Computed values

With r2SCAN+D4, we obtain for (CH3OCl)(HCl) (P21) a calculated direct band gap of 6.54 eV. Calculations on Bi2AuO2I3 (Cmme) with DFT-HSE06 yield a calculated direct band gap of 0.57 eV. With r2SCAN+rVV10, we obtain for Ti2N2IBr (P2/c) a shear modulus μ of 31 GPa and an elastic modulus of 75 GPa. With DFT-r2SCAN, we obtain for ThMnCo4 intermetallic (F-43m) a largest atomic magnetic moment of 3.95 Bohr magnetons, a Js of 1.24 T, an absolute spin polarisation at the Fermi level of 82 % and a ferromagnetic stabilization energy relative to the lowest competing magnetic order of 67 meV per magnetic atom. With r2SCANh, we obtain for Ra2LaTaO6 (radium lanthanum tantalum oxide) (C2/m) a calculated direct band gap of 4.91 eV, a ρ of 8.65 g/cm3 and an E_hull (compound itself excluded from the hull) of -46 meV per atom. With r2SCAN+rVV10, we obtain for EuCdSn (P-62m) an atomic volume of 27.1 Å^3/atom. Calculations on layered LiVO2 with r2SCAN+U+rVV10 yield an atomic volume of 8.8 Å^3/atom. Calculations on LiNiTaO4 (lithium nickel tantalum oxide) (Imma) with r2SCAN+U yield an enthalpy of formation of -2.43 eV atom⁻¹. Calculations on LaPdAuSn2 intermetallic (P4/nmm) with DFT-r2SCAN yield a ρ of 9.63 g/cm3, an E_hull (compound itself excluded from the hull) of -19 meV per atom, an energy of cohesion of 4.39 eV atom⁻¹ and a total density of states (TDOS) at EF of 0.37 per eV per atom. Calculations on SrMg2As2 (strontium magnesium arsenide) (I4/mmm) with HSEsol yield a magnetic moment of 0.00 Bohr magnetons per atom. With r2SCAN+rVV10, we obtain for defect chalcopyrite ZnGa2S4 an enthalpy of formation of -0.89 eV atom⁻¹. With DFT-r2SCAN, we obtain for BaIn2Bi2 intermetallic (P63/mmc) an incompressibility of 34 GPa. With DFT-PBE, we obtain for LiNbO3-type MgSnO3 an incompressibility of 152 GPa. With r2SCANh, we obtain for La3CdAlS7 (lanthanum cadmium aluminum sulfide) (P63) a magnetic moment of 0.00 Bohr magnetons per atom. With r2SCAN+U, we obtain for Li2CrVO4 (R-3m) a largest atomic magnetic moment of 2.42 Bohr magnetons, a Js of 0.00 T and a ferromagnetic stabilization energy relative to the lowest competing magnetic order of -47.2 meV per magnetic atom. Calculations on YCu6O8Cl (Fm-3m) with DFT-r2SCAN yield a gravimetric capacity when filled with Li of 83 mAh/g and an average Li insertion potential of 2.32 V.